PBEsol predicts that Cd1 O3 Sr2 (No. 44) ((001) biaxial strain, ε = +1.6%) has a volume of 15.8 Å³/atom.

MACE-MPA-0 (machine-learned potential) predicts that H6 Os1 Th1 (No. 166) has a volume of 8.7 Å³/atom.

CHGNet 0.3.0 (machine-learned potential) gives Ba2 Ga1 Nb1 O6 (No. 225) ((111) biaxial strain, ε = -3%) a volume of 13.1 Å³/atom.

PET-MAD-S 1.6 (machine-learned potential) predicts that Hf1 Mo1 N4 Ti2 (No. 25) has a volume of 10.1 Å³/atom.